formula	space group	theory	total magnetic moment per atom [μB per atom]
La2Ni2In	Cmmm	DFT-r2SCAN	0.0
LiNiN	P-6m2	DFT-PBEsol	0.0
KMo2S4	C2/m	DFT-r2SCAN	0.0
Heusler Cu2TiIn	-	DFT-r2SCAN	0.0